Computed values

crystal, system, functional, remark, standard Gibbs energy change at 25 °C [kJ/mol]
"aqueous conversion of [MoO2(C3H4O3)(OH)(H2O)]⁻ (distorted octahedral, singlet, ligand bound by 1 alcohol O and 1 carboxyl O) to [MoO2(C3H5O3)(OH)2]⁻ (octahedral, singlet, ligand bound by 1 alcohol OH and 1 carboxyl O, protonated at coordinated alcohol O)", "balanced by liquid water; ligand, in any protonation state: L-lactate", r2SCAN-D4/SMD//B3LYP-D4 with no outer waters, not checked against measurements, 32.1
"aqueous conversion of [Cu(NO2)(H2O)5]⁺ (octahedral, doublet, ligand bound by 1 N) to [Cu(NO2)(H2O)3]⁺ (square planar, doublet, ligand bound by 1 N)", "balanced by liquid water; ligand, in any protonation state: nitrite", ωB97M-V/SMD//B3LYP-D4 with no outer waters, not checked against measurements, 16.7
"the aqueous conversion of [Fe(NH3)3(OH)(H2O)2]²⁺ (octahedral, sextet) to [Fe(NH3)3(OH)(H2O)]²⁺ (trigonal bipyramidal, sextet)", balanced by liquid water, r2SCAN-D4/SMD//B3LYP-D4 with no outer waters, not checked against measurements, 15.3
"aqueous conversion of [In(C7H5O3)(OH)(H2O)4]⁺ (octahedral, singlet, ligand bound by 1 carboxyl O, protonated at phenolic O) to [In(C7H5O3)(OH)(H2O)3]⁺ (octahedral, singlet, ligand bound by 2 carboxyl O, protonated at phenolic O)", "balanced by liquid water; ligand, in any protonation state: salicylate", r2SCAN-D4/SMD//B3LYP-D4 with no outer waters, not checked against measurements, 3.4
"the aqueous conversion of [Ag(C2H8N2)(H2O)2]⁺ (roughly tetrahedral, singlet, ligand bound by 2 amine N) to [Ag(C2H8N2)(H2O)]⁺ (trigonal planar, singlet, ligand bound by 2 amine N)", "balanced by liquid water; ligand, in any protonation state: ethylenediamine", ωB97M-V/SMD//B3LYP-D4 with no outer waters, not checked against measurements, -7.2
"aqueous conversion of [Ru(NH2OH)3(H2O)3]³⁺ (octahedral, doublet, ligand bound by 2 O on N and 1 amine N, protonated at O on N and amine N ×2) to [Ru(NH2OH)3(H2O)3]³⁺ (octahedral, doublet, ligand bound by 1 O on N and 2 amine N, protonated at O on N ×2 and amine N)", "ligand, in any protonation state: hydroxylamine", ωB97M-V/SMD//B3LYP-D4 with no outer waters, not checked against measurements, -11.6
"the aqueous conversion of [In(NH3)5(H2O)]³⁺ (octahedral, singlet) to [In(NH3)5]³⁺ (trigonal bipyramidal, singlet)", balanced by liquid water, ωB97M-V/SMD//B3LYP-D4 with no outer waters, not checked against measurements, 15.9
"the aqueous conversion of [Cu(C4H4O4)(H2O)5] (octahedral, doublet, ligand bound by 1 carboxyl O) to [Cu(C4H4O4)(H2O)3] (square pyramidal, doublet, ligand bound by 2 carboxyl O)", "balanced by liquid water; ligand, in any protonation state: succinate", LC-ωPBE-D3(BJ)/SMD//B3LYP-D4 with no outer waters, not checked against measurements, -8.0